Computed values

- TaZr2CN2 (Imm2): TM calculated E_gap 0.00 eV